{"formula": "one Au adatom at the triangular-microfaceted B step of the Co(0001) surface", "xc": "RPBE", "remark": "the same calculation in r2SCAN+rVV10 missed its lab check on barriers", "hopping activation energy on the upper side of the step, on the terrace [eV]": 0.060, "hopping activation energy along the base of the step [eV]": 0.352, "step-down diffusion barrier via the hopping mechanism, relative to the upper-edge site [eV]": 0.280, "Ehrlich–Schwoebel barrier for hopping (step-descent saddle energy minus terrace saddle energy) [eV]": 0.135, "Ehrlich–Schwöbel barrier via atomic exchange (saddle-point energy at the step minus that on the terrace) [eV]": 0.345}